formula & symmetry & case & method & remark & formation energy [eV/atom] & measured \\
\hline
La2CoPdGe4Si2 & P4mm & periodic 1/1 multilayer & DFT-PBEsol & - & -0.72 & - \\
MoWRhCo & Pmmm & periodic 1/1 multilayer & WC & doubtful: it includes the strain energy of another functional's geometry & -0.08 & - \\
Sc4Au2TlCd & P4/mmm & periodic 1/1 multilayer & DFT-r2SCAN & - & -0.61 & - \\
RbCN & R3m & - & WC & - & -0.20 & RbCN (Fm-3m): formation enthalpy -117 kJ/mol (298.15 K) \\
AgPtB & P-6m2 & 2 + 2 superlattice & PET-OMat-S (machine-learned potential) & - & 0.28 & - \\
B2 PdAl & Pm-3m & - & DFT-PBEsol & - & -0.90 & PdAl (phase not stated): formation enthalpy -185 kJ/mol \\
YLuTa2S8 & P2/m & periodic 1/1 multilayer & DFT (LDA) & doubtful: it includes the strain energy of another functional's geometry & -1.43 & - \\
TaMoCr2C2 & Pm & - & DFT-HSE06 & - & 0.15 & - \\